formula & system & method & remark & result \\
\hline
amorphous SiO2 with 4.1 OH per nm² & band of the C-C stretch of CH3 bonded to C (mixed with the wag of CH2 bonded to C and Si; one mode per cell) at the reacting site after the step O-H* + Si(nPr)Cl3 → O-Si(nPr)Cl2* + HCl, 1.5 nm² cell & r²SCAN+rVV10 & such values missed their lab check in r2SCAN+rVV10; one small patch, and a learned potential made the glass; the product may have lower forms & ω_harm 1044 1/cm; harmonic frequency of the deuterated isotopologue (D replacing H) 862 1/cm \\
Si(100)-(2×1)-H phase with all dimers doubly occupied as H–Si–Si–H & band of the skeletal bend at Si bonded to C, two O and Si (mixed with the skeletal bend at Si bonded to four Si; the higher in wavenumber of 2 such; one mode per cell) at the reacting site after the step Si-H* + Si(nPr)(OMe)3 → Si-Si(nPr)(OMe)2* + MeOH, 1.2 nm² surface cell & rev-vdW-DF2 & the product may have lower forms & ω_harm 404 1/cm \\